Calculated properties

crystal	symmetry	method	minimum plasma frequency over all directions [eV]	largest principal plasma frequency [eV]	rms Fermi velocity [10⁵ m/s]	ρλ product [10⁻¹⁶ Ω m²]	ρλ figure of merit along the optimum axis [10⁻¹⁶ Ω m²]	ρλ figure of merit along the least favorable axis [10⁻¹⁶ Ω m²]
ThRu3C	Pm-3m	DFT (r2SCAN)	4.75	4.75	5.83	13.5	13.5	13.5
Mg₂Ir₅B₂As	P4/mbm, #127	DFT (r2SCAN)	2.96	5.85	5.58	17.5	9.2	31.9
ZrNi4Be8	I4/mmm	DFT-PBE	4.47	5.30	3.77	9.1	7.7	10.0
Li₂IrPt	P6̄m2, #187	DFT (r2SCAN)	1.02	8.49	7.24	8.9	6.0	171.1
SrRu₂Si₂	I4/mmm, #139	DFT (r2SCAN)	2.64	3.11	4.16	25.4	22.9	32.9
NiPS	P2₁3, #198	DFT (r2SCAN)	2.90	2.90	2.96	19.4	19.4	19.4
hafnium monosilicide	Cmcm, #63	DFT (r2SCAN)	3.64	4.15	6.82	23.4	22.2	25.0
antiperovskite Sc₃InC	-	DFT (r2SCAN)	0.73	0.73	2.43	231.7	231.7	231.7
Na₂CaHg	P4mm, #99	r²SCAN+rVV10	4.22	4.54	6.63	19.0	19.0	19.0
ZrFeSi	Pnma	DFT-PBE	1.97	2.22	2.42	27.8	25.6	30.9
SrPb₂AuO₆	Cmmm, #65	DFT (r2SCAN)	1.11	3.08	4.75	45.9	24.5	192.8